{"formula": "Cd3HgZn2Se6", "sg": "#8", "xc": "PET-OMAD-S (machine-learned potential)", "average volume per atom [Å3/atom]": 26.2}
{"formula": "SnSiO4", "sg": "#9", "case": "+2.4% uniaxial strain along [010], other dimensions held", "xc": "HSE06@PBE", "computed direct gap E_g,dir [eV]": 5.048}
{"formula": "MgAgZn2", "sg": "Fm-3m", "xc": "r2SCAN", "DOS within ~0.2 eV of E_F [states/eV per atom]": 0.220, "average band velocity magnitude at E_F [10⁵ m/s]": 13.31}
{"formula": "BaSrHfSnO6", "sg": "F-43m", "xc": "PBE", "theoretical density [g/cc]": 7.139, "mean nearest-neighbour distance [Å]": 2.250, "length of lattice vector a [Å]": 8.316, "average of the 6 shortest interatomic distances from the Sn site [Å]": 2.077}
{"formula": "Cs3CoBr5", "sg": "#140", "case": "+1% biaxial strain in the (001) plane", "xc": "LDA", "net magnetization [μB per atom]": 0.33}
{"formula": "TaNb2W4Al", "sg": "#123", "xc": "PBE", "K_0 [GPa]": 220}
{"formula": "KAlSTe", "sg": "#25", "xc": "PBE", "DOS within ~0.2 eV of E_F [states/eV per atom]": 0.039}
{"formula": "InAlSb2", "sg": "#115", "xc": "PBEsol", "average volume per atom [Å3/atom]": 31.8}